Simulation summary

CdMn2ZnTe4 [R3m] was studied in SevenNet-l3i5 (machine-learned potential), where its min. optical phonon freq. at Γ (imag. as negative) equals 24.30 1/cm.

Zn2SeTe [R3m] was studied in LDA, where its average volume per atom equals 25 Å³ per atom.